First-principles data

crystal; symmetry; system; theory; result
Bi3SbTe6; Pm; +1.5% biaxial strain parallel to (001); SevenNet-0+D3(BJ) (machine-learned potential); "elastic strain energy 1.933 meV/atom; half-trace of the in-plane stress tensor (compression negative) 0.611 GPa"
L10 PtZn; P4/mmm; -2.4% biaxial strain in the (001) plane; MACE-MPA-0 (machine-learned potential); "elastic strain energy 12.70 meV/atom; half-trace of the in-plane stress tensor (compression negative) -6.016 GPa"
GeSi7; R3; -1% biaxial strain in the (0001) plane; PET-OMAD-S (machine-learned potential); "elastic strain energy 1.328 meV/atom; half-trace of the in-plane stress tensor (compression negative) -1.159 GPa"
CrNiTe2; P-3m1; +3% uniaxial strain along [11-20]; SevenNet-0 (machine-learned potential); "elastic strain energy -1.203 meV/atom; uniaxial tensile stress (negative in compression) 0.159 GPa"
La3BePS4; P-43m; -1% biaxial strain parallel to (001); DFT-PBEsol; "elastic strain energy 1.538 meV/atom; half-trace of the in-plane stress tensor (compression negative) -0.960 GPa"
CsRbO; F-43m; -1.5% biaxial strain in the (001) plane; DFT-PBE; "elastic strain energy 2.553 meV/atom; half-trace of the in-plane stress tensor (compression negative) -0.954 GPa"
Al3ScC3; P6_3/mmc; +0.75% biaxial strain parallel to (0001); DFT-PBEsol; "elastic strain energy 1.498 meV/atom; half-trace of the in-plane stress tensor (compression negative) 3.302 GPa"
ordered Hf0.25Ti0.75Si; Pmmm; uniaxial strain ∥ [001]: -2.25%; MACE-MPA-0 (machine-learned potential); "elastic strain energy 2.899 meV/atom; uniaxial tensile stress (negative in compression) -2.717 GPa"
NbTiSr2O6; P4/mmm; +1.2% biaxial strain parallel to (110); MACE-MPA-0 (machine-learned potential); "elastic strain energy 3.909 meV/atom; half-trace of the in-plane stress tensor (compression negative) 3.929 GPa"
HfNb3O8; Immm; -1% biaxial strain in the (001) plane; MACE-MPA-0 (machine-learned potential); "elastic strain energy 3.622 meV/atom; half-trace of the in-plane stress tensor (compression negative) -4.839 GPa"
InYN2; P4/nmm; under uniaxial strain of +1.6% in the [110] direction, other dimensions fixed; DFT-PBE; "elastic strain energy 2.511 meV/atom; uniaxial tensile stress (negative in compression) 3.694 GPa"
TaNb3Mo2; P-3m1; +0.75% shear strain between [0001] and [1-100]; PET-MAD-S 1.6 (machine-learned potential); "elastic strain energy 0.174 meV/atom; shearing stress 0.437 GPa"
cubic perovskite ZrBaO3; -; +2% biaxial strain parallel to (111), zero out-of-plane strain; DFT-PBE; "elastic strain energy 12.43 meV/atom; half-trace of the in-plane stress tensor (compression negative) 6.538 GPa"
ordered InP0.25As0.25Sb0.5; R3m; +2% biaxial strain parallel to (0001), zero out-of-plane strain; DFT-PBEsol; "elastic strain energy 8.501 meV/atom; half-trace of the in-plane stress tensor (compression negative) 2.133 GPa"
Li2SbNbO6; R-3; -1% uniaxial strain along [11-20]; DFT-PBEsol; "elastic strain energy 0.720 meV/atom; uniaxial tensile stress (negative in compression) -2.209 GPa"
SnMgO3; R3m; -1% biaxial strain parallel to (0001); optB88-vdW; "elastic strain energy 3.022 meV/atom; half-trace of the in-plane stress tensor (compression negative) -3.411 GPa"